Calculations on a vacancy–Zn defect pair (V$_\text{O}$–Zn$_\text{Al}$) in alpha-Al$_{2}$O$_{3}$ [R$\bar{3}$c, #167] (charge 0, spin 1/2, about C1 symmetry, nucleus: O with 3 Al at 1.80 to 1.94 Å and 1 Zn at 2.17 Å, 2.17 Å from the atom with the most spin) with DD-PBE0 on HSE06 geometries (remark: the sign means little, as η is near 1) yield a ¹⁷O C$_{Q}$ of 2.76 MHz.

With r2SCAN on HSE06 geometries, we obtain for a N–N defect pair (N$_\text{O}$–N$_\text{O}$) in m-ZrO$_{2}$ (charge +1, spin 1/2, on the O site with 3 Zr at a mean 2.09 Å and the O site with 3 Zr at a mean 2.09 Å, about C1 symmetry, nucleus: O with 3 Zr at 2.06 to 2.12 Å, 2.74 Å from the atom with the most spin) a ¹⁷O C$_{Q}$ of -0.71 MHz and a Voronoi atomic spin population ρ of 0.019 electrons.

With r2SCAN on HSE06 geometries, we obtain for a N–Ca defect pair (N$_\text{O}$–Ca$_\text{Hf}$) in monoclinic HfO$_{2}$ [P2$_{1}$/c, #14] (charge +2, spin 1/2, on the O site with 3 Hf at a mean 2.08 Å, about C1 symmetry, nucleus: O with 1 N at 1.35 Å, 2 Hf at 2.17 to 2.55 Å and 1 Ca at 2.26 Å, 1.35 Å from the atom with the most spin) a ¹⁷O C$_{Q}$ of -12.1 MHz and a Voronoi atomic spin population ρ of 0.156 electrons.

Calculations on C on O's site next to Sr on Hf's site in HfZrO4 [Pc] (polar orthorhombic phase, Hf and Zr in alternate (001) planes, charge +1, spin 1/2, on the O site with 2 Hf and 2 Zr at a mean 2.19 Å, about C1 symmetry, nucleus: O with 1 Hf at 2.06 Å, 2 Zr at 2.11 to 2.26 Å and 1 Sr at 2.45 Å, 2.78 Å from the atom with the most spin) with DD-PBE0 on HSE06 geometries (remark: this charge is never the stable one; the sign means little, as η is near 1) yield a ¹⁷O C$_{Q}$ of 1.55 MHz.